First-principles data

W substituting for Sc (W$_{Sc}$) in Sc$_{3}$RuGa$_{3}$Ge$_{2}$ in P31m, No. 157 (1 in every 9 substituted) was studied in OFR2, where its D(E) averaged from about 0.4 eV below to about 0.4 eV above E$_{F}$ equals 0.330 states/eV per atom.

A neutral Nb-on-Ru antisite (Nb$_{Ru}$) (next to 1 Nb, 3 Ta and 4 Ti) in Ti$_{3}$Ta$_{2}$NbRu$_{6}$ in P$\bar{3}$m1, No. 164 (36-atom supercell) was studied in rev-vdW-DF2, where its D(E) averaged from about 0.4 eV below to about 0.4 eV above E$_{F}$ equals 0.856 states/eV per atom.